| compound | system | theory | remark | energy barrier with respect to the adsorbed state [eV] |
|---|---|---|---|---|
| Cu2O(100) with 5.6 bridging OH per nm² (a model of copper's native oxide), carrying the product of O-H* + Ru(dmpd)2 → O-Ru(dmpd)* + Hdmpd | reaction Ru(dmpd)* + H2 → RuH* + Hdmpd, in-plane cell area 1.43 nm² | optB88-vdW//r2SCAN+rVV10 | not checked against measurements; a bond of the adsorbed molecule is much longer than in the gas; a spin crossing wasn't calculated; the precursor's own reaction is doubtful; the reference surface relaxed to a lower form | 0.15 |